Calculated properties

| crystal | symmetry | system | theory | remark | result |
|---|---|---|---|---|---|
| alpha-Al2O3 | R-3c | Si on Al's site next to Si on Al's site, in its lowest form at each charge | DD-r2SCAN | not checked against measurements | trace of the relaxation volume tensor for q = -2, E<sub>F</sub> at the VBM 20.9 Å³; relaxation volume in charge state -2 with the Fermi level at the conduction band minimum 4.8 Å³; gradient of formation energy against tensile biaxial strain, (001) plane, charge -2, p-type limit (E<sub>F</sub> at VBM) -787 meV/%; linear coefficient of E<sub>f</sub>(ε) for uniaxial stress in the [100] direction, ε > 0 in tension, charge state -2, ε<sub>F</sub> at the VBM -278 meV/% |
| rhombohedral lanthanum aluminate | - | Br<sub>i</sub>, in the lowest form on its migration path | r²SCAN | rough, as the host's stress is far from linear; a rival form or path lies close; depends on the cell's size; not checked against measurements | trace of the relaxation volume tensor for q = +1, E<sub>F</sub> at the VBM 33.7 Å³; relaxation volume in charge state +1 with the Fermi level at the conduction band minimum 32.8 Å³ |
| bixbyite In2O3 | Ia-3 | W on In's site next to interstitial O, in its lowest form at each charge | r²SCAN | not checked against measurements | trace of the relaxation volume tensor for q = +3, E<sub>F</sub> at the VBM 7.6 Å³; relaxation volume in charge state +3 with the Fermi level at the conduction band minimum 23.8 Å³; minimum dE_f/dε over defect orientations for biaxial tensile strain in the (001) plane, q = +3, E<sub>F</sub> at the VBM -105 meV/%; upper bound over defect orientations of the formation energy change per unit tensile biaxial strain in the (001) plane, charge +3, Fermi level at VBM -45 meV/%; dE_f/dε for uniaxial stress ∥ [110] (ε > 0 in tension, q = +3, E<sub>F</sub> = E<sub>VBM</sub>, min. over orientations) -60 meV/%; formation energy change per unit tensile strain under [110] uniaxial stress, highest value over orientations, q = +3, E<sub>F</sub> at the valence band maximum -4 meV/% |
| zinc-blende indium phosphide | - | Cr<sub>In</sub>, in its lowest form at each charge | HSE06 | - | trace of the relaxation volume tensor for q = +1, E<sub>F</sub> at the VBM -11.6 Å³; relaxation volume in charge state +1 with the Fermi level at the conduction band minimum 2.6 Å³; gradient of formation energy against tensile biaxial strain, (001) plane, charge +1, p-type limit (E<sub>F</sub> at VBM) 47 meV/%; linear coefficient of E<sub>f</sub>(ε) for uniaxial stress in the [110] direction, ε > 0 in tension, charge state +1, ε<sub>F</sub> at the VBM 23 meV/% |
| Al | Fm-3m | interstitial O next to a vacancy of Al | r²SCAN | - | relaxation volume in a 216-site supercell 4.6 Å³; distance from the point-defect atom to the closest aluminum atom 1.80 Å; O–vacancy-centre distance 1.75 Å |
| α-quartz silica | - | Ge<sub>Si</sub>-F<sub>O</sub> pair, in its lowest form at each charge | HSE06 | not checked against measurements | trace of the relaxation volume tensor for q = +1, E<sub>F</sub> at the VBM -2.1 Å³; relaxation volume in charge state +1 with the Fermi level at the conduction band minimum 14.7 Å³; gradient of formation energy against tensile biaxial strain, (001) plane, charge +1, p-type limit (E<sub>F</sub> at VBM) 12 meV/%; dE_f/dε for uniaxial stress ∥ [100] (ε > 0 in tension, q = +1, E<sub>F</sub> = E<sub>VBM</sub>, min. over orientations) -2 meV/%; formation energy change per unit tensile strain under [100] uniaxial stress, highest value over orientations, q = +1, E<sub>F</sub> at the valence band maximum 14 meV/% |
| zinc-blende gallium arsenide | F-43m, cubic | Cr<sub>Ga</sub>, in its lowest form at each charge | HSE06 | - | relaxation volume in charge state 0 1.2 Å³; lower bound over defect orientations of the formation energy change per unit tensile biaxial strain in the (001) plane, defect charge 0 -42 meV/%; max. slope of formation energy vs. (001) biaxial tensile strain across orientational variants of the defect, charge 0 11 meV/%; strain derivative of the defect formation energy for uniaxial stress along [110] (tensile strain positive), charge state 0, minimum over defect orientations -55 meV/%; strain derivative of the defect formation energy for uniaxial stress along [110] (tensile strain positive), charge state 0, maximum over defect orientations 14 meV/% |
| 4H-silicon carbide | - | Ti<sub>Si</sub>-Be<sub>Si</sub> pair, in its lowest form at each charge | HSE06 | not checked against measurements | trace of the relaxation volume tensor for q = -2, E<sub>F</sub> at the VBM 4.3 Å³; relaxation volume in charge state -2 with the Fermi level at the conduction band minimum 3.6 Å³; gradient of formation energy against tensile biaxial strain, (001) plane, charge -2, p-type limit (E<sub>F</sub> at VBM) -118 meV/%; dE_f/dε for uniaxial stress ∥ [100] (ε > 0 in tension, q = -2, E<sub>F</sub> = E<sub>VBM</sub>, min. over orientations) -57 meV/%; formation energy change per unit tensile strain under [100] uniaxial stress, highest value over orientations, q = -2, E<sub>F</sub> at the valence band maximum -42 meV/% |
| ordered Hf<sub>0.5</sub>Zr<sub>0.5</sub>O<sub>2</sub> | Pc, monoclinic | V<sub>O</sub>-Sr<sub>Hf</sub> pair, an ordered alloy, in its lowest form at each charge | HSE06 | not checked against measurements | relaxation volume in charge state 0 9.3 Å³; slope of the defect formation energy versus biaxial strain in the (001) plane (tensile positive) for charge state 0 -113 meV/%; dE_f/dε (uniaxial stress ∥ [100], tensile ε > 0, q = 0) -57 meV/% |
| wurtzite aluminum nitride | P6<sub>3</sub>mc, hexagonal | S<sub>N</sub>-Ca<sub>Al</sub> pair, in its lowest form at each charge | r²SCAN | the pair may not be bound; not checked against measurements | trace of the relaxation volume tensor for q = +2, E<sub>F</sub> at the VBM 24.4 Å³; relaxation volume in charge state +2 with the Fermi level at the conduction band minimum 37.9 Å³; gradient of formation energy against tensile biaxial strain, (001) plane, charge +2, p-type limit (E<sub>F</sub> at VBM) -333 meV/%; dE_f/dε for uniaxial stress ∥ [100] (ε > 0 in tension, q = +2, E<sub>F</sub> = E<sub>VBM</sub>, min. over orientations) -119 meV/%; formation energy change per unit tensile strain under [100] uniaxial stress, highest value over orientations, q = +2, E<sub>F</sub> at the valence band maximum -119 meV/% |
| carbon (C) | Fd-3m, cubic | Sn<sub>C</sub>-B<sub>C</sub> pair, in its lowest form at each charge | DD-r2SCAN | - | trace of the relaxation volume tensor for q = +1, E<sub>F</sub> at the VBM 16.7 Å³; relaxation volume in charge state +1 with the Fermi level at the conduction band minimum 17.5 Å³; gradient of formation energy against tensile biaxial strain, (001) plane, charge +1, p-type limit (E<sub>F</sub> at VBM) -871 meV/%; dE_f/dε for uniaxial stress ∥ [110] (ε > 0 in tension, q = +1, E<sub>F</sub> = E<sub>VBM</sub>, min. over orientations) -503 meV/%; formation energy change per unit tensile strain under [110] uniaxial stress, highest value over orientations, q = +1, E<sub>F</sub> at the valence band maximum -360 meV/% |
| fluorite calcium fluoride | - | V<sub>Ca</sub>-Y<sub>Ca</sub> pair, in its lowest form at each charge | HSE06 | not checked against measurements | relaxation volume in charge state 0 6.2 Å³ |
| diamond-cubic germanium | - | F<sub>i</sub>-In<sub>Ge</sub> pair, in its lowest form at each charge | r²SCAN | the pair may not be bound | trace of the relaxation volume tensor for q = -2, E<sub>F</sub> at the VBM 19.5 Å³; relaxation volume in charge state -2 with the Fermi level at the conduction band minimum 4.5 Å³; gradient of formation energy against tensile biaxial strain, (001) plane, charge -2, p-type limit (E<sub>F</sub> at VBM) -113 meV/%; dE_f/dε for uniaxial stress ∥ [110] (ε > 0 in tension, q = -2, E<sub>F</sub> = E<sub>VBM</sub>, min. over orientations) -62 meV/%; formation energy change per unit tensile strain under [110] uniaxial stress, highest value over orientations, q = -2, E<sub>F</sub> at the valence band maximum -49 meV/% |
| hafnium diboride (HfB<sub>2</sub>) | P6/mmm, hexagonal | one O atom captured by the Hf monovacancy, O next to 1 B | r²SCAN | rough, from a coarse k-mesh | trace of the relaxation volume tensor 2.3 Å³ |
| c-boron nitride | - | V<sub>N</sub>-S<sub>N</sub> pair, in the lowest form on its migration path | HSE06 | the pair may not be bound; not checked against measurements | trace of the relaxation volume tensor for q = +2, E<sub>F</sub> at the VBM 8.4 Å³; relaxation volume in charge state +2 with the Fermi level at the conduction band minimum 9.4 Å³ |
| monoclinic ZrO2 | P21/c | Ge on Zr's site next to Nb on Zr's site, in its lowest form at each charge | DD-r2SCAN | not checked against measurements | trace of the relaxation volume tensor for q = -2, E<sub>F</sub> at the VBM 10.2 Å³; relaxation volume in charge state -2 with the Fermi level at the conduction band minimum 9.6 Å³ |
| trimolybdenum silicide (Mo<sub>3</sub>Si) | Pm-3n, cubic | diffusion of interstitial P, at the highest saddle for diffusion in three dimensions, P next to 5 Mo and 2 Si, host Mo displaced off the lattice sites | r²SCAN | rough, from a coarse k-mesh | trace of the relaxation volume tensor 19.5 Å³ |
| Ta<sub>5</sub>N<sub>6</sub> | P6<sub>3</sub>/mcm, hexagonal | one O atom captured by the Ta monovacancy, the lowest of the inequivalent Ta sites, O next to 2 Ta and 4 N | r²SCAN | the real crystal is probably full of vacancies, unlike this ideal one; rough, from a coarse k-mesh | trace of the relaxation volume tensor 6.8 Å³ |
| monoclinic HfO2 | P21/c | C on O's site next to Ca on Hf's site, in its lowest form at each charge | HSE06 | not checked against measurements | trace of the relaxation volume tensor for q = -1, E<sub>F</sub> at the VBM 10.5 Å³; relaxation volume in charge state -1 with the Fermi level at the conduction band minimum 10.5 Å³ |
| silicon-I | - | B<sub>Si</sub>-Au<sub>Si</sub> pair, in its lowest form at each charge | HSE06 | the spin is unsure; the pair may not be bound | trace of the relaxation volume tensor for q = -1, E<sub>F</sub> at the VBM -13.5 Å³; relaxation volume in charge state -1 with the Fermi level at the conduction band minimum -10.6 Å³; gradient of formation energy against tensile biaxial strain, (001) plane, charge -1, p-type limit (E<sub>F</sub> at VBM) 104 meV/%; dE_f/dε for uniaxial stress ∥ [110] (ε > 0 in tension, q = -1, E<sub>F</sub> = E<sub>VBM</sub>, min. over orientations) 40 meV/%; formation energy change per unit tensile strain under [110] uniaxial stress, highest value over orientations, q = -1, E<sub>F</sub> at the valence band maximum 57 meV/% |
| hexagonal germanium dioxide | - | Mg<sub>Ge</sub>, in its lowest form at each charge | HSE06 | not checked against measurements | trace of the relaxation volume tensor for q = -1, E<sub>F</sub> at the VBM 10.7 Å³; relaxation volume in charge state -1 with the Fermi level at the conduction band minimum 1.7 Å³ |
| wurtzite gallium nitride | P6<sub>3</sub>mc, hexagonal | Mg<sub>Ga</sub>-Ge<sub>Ga</sub> pair, in its lowest form at each charge | DD-r2SCAN | not checked against measurements | relaxation volume in charge state 0 1.5 Å³; slope of the defect formation energy versus biaxial strain in the (001) plane (tensile positive) for charge state 0 -46 meV/%; strain derivative of the defect formation energy for uniaxial stress along [100] (tensile strain positive), charge state 0, minimum over defect orientations -22 meV/%; strain derivative of the defect formation energy for uniaxial stress along [100] (tensile strain positive), charge state 0, maximum over defect orientations -12 meV/% |
| beta-gallium oxide | C2/m, monoclinic | Zn<sub>Ga</sub>-C<sub>O</sub> pair, in its lowest form at each charge | DD-r2SCAN | not checked against measurements | relaxation volume in charge state 0 7.8 Å³ |
| ZrSi2 | Cmcm | interstitial Ar, another low site, Ar takes a site of Si and pushes that atom out, Ar next to 2 Zr and 7 Si, host Si displaced off the lattice sites, 0.66 Å from the nearest ideal Si site | r²SCAN | rough, from a coarse k-mesh | trace of the relaxation volume tensor 27.3 Å³ |